Calculated properties

[WC] Pt7Pd (Fm-3m): density of states within about 0.4 eV of the Fermi level = 1.556 states/eV per atom
[DFT (r2SCAN)] Mo2TaCN2 (P-6m2), neutral vacancy on the nitrogen sublattice (V_N), 24-atom cell: density of states within about 0.4 eV of the Fermi level = 0.346 states/eV per atom
[HISS+SOC] BaNi2P4 (I4/mmm) (remark: doubtful): density of states within about 0.4 eV of the Fermi level = 0.237 states/eV per atom
[optB86b-vdW] Ni7V (P-6m2): density of states within about 0.4 eV of the Fermi level = 1.601 states/eV per atom
[r²SCAN+rVV10] K2TiNbO6 (P4mm), Bi substituting for Ti, 1 in 4: density of states within about 0.4 eV of the Fermi level = 0.335 states/eV per atom, spin polarisation near the Fermi level = -47.39 %, net spin moment of the cell = 2.913 μB, largest spin moment on one atom = 0.378 μB
[OFR2] Mo3WTaN5 (P3m1): density of states within about 0.4 eV of the Fermi level = 0.508 states/eV per atom
[MVS] Hf3PTe3 (P2_1/m): density of states within about 0.4 eV of the Fermi level = 0.322 states/eV per atom
[hybrid DFT (HSE06)] Ca3Au2Ga7 (C2/m), neutral H interstitial, 36-atom cell: density of states within about 0.4 eV of the Fermi level = 0.282 states/eV per atom
[hybrid DFT (HSE06)] Sn8Ge7Si (P1), Pb substituting for Sn (site 3 of 8), 1 in 16: density of states within about 0.4 eV of the Fermi level = 0.064 states/eV per atom
[hybrid DFT (HSE06)] Al3AuCa3Ge2 (P31m), neutral antisite germanium on the calcium sublattice (Ge_Ca), 27-atom cell: density of states within about 0.4 eV of the Fermi level = 0.146 states/eV per atom
[DFT (r2SCAN)] Ni15FeMn4 (P4/mmm), cobalt substitutional on nickel (Co_Ni) (site 4 of 6), 3.33% Co: density of states within about 0.4 eV of the Fermi level = 0.556 states/eV per atom, spin polarisation near the Fermi level = -36.66 %, largest spin moment on one atom = 3.650 μB
[AM05] Al5Mo (P6_322), zirconium substitutional on molybdenum (Zr_Mo), 1 in 8: density of states within about 0.4 eV of the Fermi level = 0.253 states/eV per atom
[DFT (r2SCAN)] RuB2 (Pmmn), silicon substitutional on ruthenium (Si_Ru), 1 in 8: density of states within about 0.4 eV of the Fermi level = 0.242 states/eV per atom
[DFT (r2SCAN)] Mg14MnBi (P-6m2), Ca substituting for Mg (next to 2 Bi and 10 Mg), 1 in 42: density of states within about 0.4 eV of the Fermi level = 0.436 states/eV per atom, spin polarisation near the Fermi level = -15.42 %, net spin moment of the cell = 12.58 μB, largest spin moment on one atom = 4.400 μB
[DFT (PBEsol)] Au3Pt (P-6m2) (remark: doubtful): density of states within about 0.4 eV of the Fermi level = 0.404 states/eV per atom
[DFT (r2SCAN)] Ge7Si4C (Cm), neutral vacancy on the silicon sublattice (V_Si) (site 3 of 4), 36-atom cell: density of states within about 0.4 eV of the Fermi level = 0.143 states/eV per atom
[HISS] Al4CuRh3 (Pmmm), nickel substitutional on copper (Ni_Cu), 1 in 4: density of states within about 0.4 eV of the Fermi level = 0.282 states/eV per atom
[MVS] Pt2Ti2Se7Te (Pm): density of states within about 0.4 eV of the Fermi level = 0.319 states/eV per atom
[vdW-DF2] ZnAuYLa (P4mm), neutral interstitial gold (Au_i), 32-atom cell: density of states within about 0.4 eV of the Fermi level = 0.871 states/eV per atom
[r²SCAN+rVV10] MnCoPt6 (P4/mmm), neutral Pt vacancy (next to 4 Mn and 8 Pt), 32-atom cell (remark: not the ground state): density of states within about 0.4 eV of the Fermi level = 0.749 states/eV per atom, spin polarisation near the Fermi level = -4.87 %, largest spin moment on one atom = 4.197 μB
[vdW-DF2] Ti4MgO8 (I-4m2) (remark: doubtful: the average over energy may be far from the value at the Fermi level itself, and can even change the other way): density of states within about 0.4 eV of the Fermi level = 0.387 states/eV per atom
[hybrid DFT (HSE06)] LaRhIn (P31m): density of states within about 0.4 eV of the Fermi level = 0.604 states/eV per atom
[DFT (PBEsol)] A15 Ti3Ir (Pm-3n), Pd substituting for Ti, 1 in 24: density of states within about 0.4 eV of the Fermi level = 1.212 states/eV per atom
[HISS] Au5AgSb (P4/mmm), neutral Sb vacancy, 28-atom cell: density of states within about 0.4 eV of the Fermi level = 0.300 states/eV per atom
[DFT (r2SCAN)] ScHfAl4 (F-43m), neutral Sc-on-Al antisite, 48-atom cell: density of states within about 0.4 eV of the Fermi level = 0.432 states/eV per atom
[DFT (r2SCAN)] BiYSe (P4/nmm), sulfur substitutional on selenium (S_Se), 12.5% S (remark: doubtful: the k-mesh, or the interpolation on it, may be too coarse): density of states within about 0.4 eV of the Fermi level = 0.100 states/eV per atom
[r²SCAN+rVV10] Mn5Si3-type Ti5Si3, cobalt substitutional on titanium (Co_Ti) (15-fold site), 1 in 20: density of states within about 0.4 eV of the Fermi level = 0.699 states/eV per atom
[rVV10] TaZrS4 (P2/m), P substituting for S (next to 2 Ta and 1 Zr), 1 in 16 (remark: doubtful: the average over energy may be far from the value at the Fermi level itself, and can even change the other way): density of states within about 0.4 eV of the Fermi level = 0.375 states/eV per atom
[DFT-LDA] NaCl-type InP: density of states within about 0.4 eV of the Fermi level = 0.477 states/eV per atom
[r²SCAN+SOC] SnPdBa (P2_13), neutral interstitial hydrogen atom (H_i), 24-atom cell: density of states within about 0.4 eV of the Fermi level = 0.383 states/eV per atom
[hybrid DFT (HSE06)] Al3IrSc4 (Pmmm), neutral vacancy on the scandium sublattice (V_Sc) (next to 6 Al, 2 Ir and 6 Sc), 32-atom cell: density of states within about 0.4 eV of the Fermi level = 0.321 states/eV per atom
[DFT-LDA] Cu8FeBe7 (Cmmm), middle pair: density of states within about 0.4 eV of the Fermi level = 0.405 states/eV per atom, spin polarisation near the Fermi level = -33.72 %, net spin moment of the cell = 3.81 μB, largest spin moment on one atom = 1.979 μB